DFT results

## monoclinic HfO2 (space group P21/c), As on Hf's site, charge -1, atom: As with 3 O at 1.83 to 1.87 Å, part of the defect
PBEsol ΔSCF on r2SCAN geometries results
remark: such values missed their lab check
core-level As 3d binding-energy shift (relative to As on Hf's site at charge +1): -1.67 eV

## Ge(001)-(2×1):H surface, apart from the reacting sites, reaction SiHCl3(g) → SiHCl2* + Cl* (dissociative adsorption) at the two atoms of one dimer (bare Ge and bare Ge), 2.56 nm² supercell
HSE06-D3(BJ)//r2SCAN+rVV10 with a ωB97M-V cluster correction results
remark: not checked against measurements
adsorption energy before reaction (negative if bound): -0.51 eV
reaction energy (from the separated reactants to the product): -1.77 eV

## oxygen vacancy near the a-Al2O3/a-InGaZn4O7 interface, 1.4 Å into the amorphous InGaZn4O7 from interface 2, total charge 0, reaction: the O vacancy + H2 → 2 H on its cations
RPBE results
remark: one path at one site in one model; not checked against measurements
energy of the transition state relative to the neutral site alone and H2 in the gas: 2.25 eV
energy of the final state relative to the neutral site alone and H2 in the gas: 1.09 eV

## pristine Mo(110), reaction [C4H7O]* + MoOCl4 → Cl* + [C4H7O]MoOCl3* at a full inhibitor layer of butanal (bound by butanal → C4H7O* + ½ H2; 5.9 per nm²), lateral cell area 1.54 nm², under 10 Pa of gas
transition-state theory on optB88-vdW//r2SCAN+rVV10 results
remark: not checked against measurements; each molecule is taken to wait as the bound ion; no saddle was found; the adsorbed precursor is ionized, so this holds only at about one per cell; the product can fall back, so it assumes a further step that takes 1 s; the products lie above the transition state; with estimated vibrations
log10 of the net rate per site in s⁻¹, ignoring competing reactions (250 °C): -21.8
log10 of the net rate per site in s⁻¹, ignoring competing reactions (400 °C): -17.2
log10 of the net rate per site in s⁻¹, ignoring competing reactions (550 °C): -15.9

## Al3Sc (space group Pm-3m), vacancy-mediated lithium diffusion, at an Al lattice site with a paired Al vacancy, rich limits bounded by the pure elements or by spontaneously forming vacancies, no competing compounds included
PBEsol on r2SCAN geometries results
remark: the same calculation in r2SCAN missed its lab check; diffusion in real samples may be far faster
activation energy of diffusion with equilibrium vacancies (Al-rich): 2.70 eV
activation energy of diffusion with equilibrium vacancies (Sc-rich): 2.07 eV

## F in place of one Si atom 0.6 Å below the Ni-terminated δ-Ni2Si(100) surface, axes b < a < c, F relaxes off the site
r2SCAN+rVV10 on rescaled rev-vdW-DF2 geometries results
remark: the same calculation in rev-vdW-DF2 missed its lab check on pure metals
segregation energy (from the like site 3.5 Å deep, negative if this site is favored): -2.23 eV

## non-crystalline SiO2 carrying 4.1 OH per nm² of surface, Si atom (in a molecule with no bond to the surface; bonded to N and 3 C; one of 2 alike) of intact adsorbed SiMe3(NHSiMe3), surface coverage 0.69 nm⁻²
r2SCAN ΔSCF on r2SCAN+rVV10 geometries results
remark: not checked against measurements; one small patch, and a learned potential made the glass; the surface is metastable, as it has a lower form
core-level Si 2p3/2 binding-energy shift (relative to Si bonded to N and 3 C in gaseous SiMe3(NHSiMe3)): -0.14 eV
initial-state part of the Si 2p3/2 shift (relative to Si bonded to N and 3 C in gaseous SiMe3(NHSiMe3)): 0.49 eV
final-state (screening) part of the Si 2p3/2 shift (relative to Si bonded to N and 3 C in gaseous SiMe3(NHSiMe3)): -0.63 eV

## [Ce(H2O)8]³⁺ in aqueous solution, square antiprismatic, doublet
B3LYP-D4/C-PCM with no outer waters results
shortest bond length from Ce to water: 2.553 Å
longest bond length from Ce to water: 2.587 Å

## As-for-Si substitution at the CSL interface of B20 CoSi(001) and TiN(111) (Ti-terminated), areal solute density 1/1.15 nm⁻², commensurate 6:15 surface cells, θ = 0°, ε(TiN) = 1.5%, -2.4%
RPBE results
remark: not checked against measurements; an idealized interface, with no sites tried inside the TiN; the interface was relaxed in a higher electronic state
segregation energy from a substitutional site in bulk CoSi (negative if bound) (most stable site): -0.81 eV

## amorphous phase of In-Ga-Zn-O with 1:4:1 cation stoichiometry, O atom (of those within 4 Å) whose 1s level changes most at interstitial H (charge -1)
HSE06 ΔSCF on r2SCAN geometries results
remark: not checked against measurements; a learned potential made the glass; without the cell's charged background, about 0.2 eV higher per unit of positive charge; some sites include a lasting rearrangement of the glass; most sites probably have a lower form
core-level O 1s binding-energy shift (relative to its element's mean in the defect-free film, mean over 8 sites): -0.52 eV
core-level O 1s binding-energy shift (relative to its element's mean in the defect-free film, lowest of 8 sites): -1.08 eV
core-level O 1s binding-energy shift (relative to its element's mean in the defect-free film, highest of 8 sites): 0.29 eV

## gas-phase reaction CH3N(CH3)CH2CHNCH3 → HN(CH3)2 + CH2CHNCH2
ωB97M(2)//PBE0-D3(BJ) results
remark: the same calculation in ωB97M-V missed its lab check on main-group barriers
activation enthalpy at 298 K (one step): 309.8 kJ/mol

## trigonal YOF, tungsten interstitial defect
DD-RSH-CAM results
remark: a lower state may be missing; a charge may not be stable; this method missed its lab check on levels
zero phonon line (electron capture at charge +3): 4.60 eV
relaxation energy (electron capture at charge +3): 0.97 eV
mean phonon energy (electron capture at charge +3): 62 meV
lower bound on the Huang Rhys factor (electron capture at charge +3): 15.7
classical barrier to nonradiative capture (electron capture at charge +3): 3.38 eV
emission peak if radiative (electron capture at charge +3): 3.63 eV

## vacancy-compensated Fe-doped Pca2₁ HfO2, Fe on 12.5% of cation sites and vacancies on 3.12% of O sites, no applied stress, one SQS realization with cell contents Hf28Fe4O62
HSE results
remark: not checked against measurements
lattice constant a: 5.245 Å
lattice constant b: 5.019 Å
lattice constant c: 5.063 Å

## amorphous phase of In-Ga-Zn-O with 4:1:1 cation stoichiometry, In atom (with a share of the trapped electrons; neighbours O at 2.10, 2.11, 2.11, 2.15 and 2.53 Å; nearest metal In at 2.88 Å; 6.21 Å from the defect) at interstitial H (charge -1; as a hydroxyl; nearest metals Zn at 2.2 Å, In at 2.4 Å, In at 2.6 Å, Ga at 2.7 Å and Zn at 3.2 Å)
HSE06 ΔSCF on r2SCAN geometries results
remark: not checked against measurements; a learned potential made the glass; the structure isn't a minimum in HSE06; metals trap two of the electrons, and in HSE06 such forms are almost never as stable as charge +1; includes a lasting rearrangement of the glass; without the cell's charged background, about 0.2 eV higher per unit of positive charge
core-level In 3d binding-energy shift (relative to its element's mean in the defect-free film): -0.38 eV

## 3C-SiC (space group F-43m), hydrogen interstitial defect paired with a silicon vacancy, 3C polytype, q = 0, S = 3/2, near-C3v symmetry
r2SCAN on HSE06 geometries results
remark: such values missed their lab check; a state with opposed spins is lower; not HSE06's ground state; not corrected for spin contamination
zero-field splitting D (spin-spin part only): 1364 MHz
size of the zero-field splitting E (spin-spin part only): 0.00 MHz

## aqueous species WO(OH)2(H2O)3⁺, distorted octahedral, S = 1/2
ωB97M-V/SMD//B3LYP-D4 with no outer waters results
HOMO energy: -8.424 eV
LUMO energy (may be a diffuse state): 0.293 eV
continuum solvation energy: -429.5 kJ/mol
dipole moment (about the center of mass): 15.31 D